Calculated properties

We ran r2SCAN on an In atom (neighbours O at 2.09, 2.14, 2.20, 2.28 and 2.31 Å; H at 1.83 Å; nearest metal Zn at 3.00 Å; 1.83 Å from the defect) at an O vacancy holding one H (charge -1; as H on metal; the missing O was bonded to 3 In and 1 Zn; nearest metals Zn at 1.7 Å, In at 2.0 Å, In at 2.3 Å, In at 2.3 Å and Zn at 3.0 Å) in amorphous InGaZnO4 (a-InGaZnO4) (remark: such values missed their lab check, which had only other elements; a learned potential made the glass; it may ionize in a larger cell; metals trap two of the electrons, and in HSE06 such forms are almost never as stable as charge +1) and found that its indium-115 quadrupolar coupling C_Q is 283 MHz and its EFG asymmetry parameter η is 0.37. We ran r2SCAN on an In atom (bonded to 7 O; 3.51 Å from the defect) at an O vacancy holding two H (charge 0; as two H on metals; the missing O was bonded to 4 In; nearest metals In at 2.1 Å, In at 2.4 Å, In at 2.7 Å, In at 2.8 Å and In at 3.5 Å) in amorphous In2O3 (a-In2O3) (remark: such values missed their lab check, which had only other elements; a learned potential made the glass; includes a lasting rearrangement of the glass) and found that its indium-115 quadrupolar coupling C_Q is -52 MHz and its EFG asymmetry parameter η is 0.52.